First-principles data

compound; symmetry; system; functional; remark; result
Ti2Cu3Al; Cmmm; (010) surface, 6.3 Å film; TASK; -; "density of states within about 0.2 eV of the Fermi energy 0.578 states/eV per atom; spin polarisation of the electronic states near the Fermi level 15.66 %; largest on-site spin moment 0.850 μ_B"
CoAu5; P4/mmm; -; EAM (force field); -; "elastic stiffness coefficient c44 49.24 GPa; ν_H 0.408; longitudinal wave velocity of the polycrystalline aggregate 3.463 km s⁻¹; transverse wave speed c_T in a polycrystalline solid 1.367 km s⁻¹; elastic Debye temperature θ_D 183.0 K"
ZnMnSiO5; P-1; Re atom occupying a Mn lattice site (site 1 of 2), site fraction 1/4; HISS; not the ground state; "theoretical energy gap between occupied and unoccupied states 1.597 eV; net μ_spin per cell 12 μ_B; largest on-site spin moment 3.482 μ_B"
KAg3ZrSe3S; R3m; -; LAK; -; E_form -0.9 eV atom⁻¹